crystal  space group  functional  remark  bulk modulus [GPa]
Sb₄Se₄Br₃Cl  P3m1, #156  rVV10  -  27
Ti₃RuCN  Imm2, #44  PBEsol  -  187
NbRuIrCo  Pmmm, #47  HISS  -  319
Cs₂AgSb  Cmcm, #63  PBEsol  -  15
TiCuAl₄  Cmmm, #65  PBEsol  -  86
LiVSe₃  Cm, #8  PBEsol  -  21
CsLiZnO₂  P3m1, #156  PBEsol  -  71
YLu₃Zr₂P₆  Amm2, #38  PBEsol  doubtful: it relaxed to a cell whose proportions differ from the given one's by over 8%  112
BaCuGaSi₂  I4̄m2, #119  PBEsol  -  77
ZrWGe  P6̄2m, #189  PBEsol  -  192
TaCuGe2  P4/mmm  PBEsol  -  152
La₂PdIrIn₄  Amm2, #38  PBEsol  -  88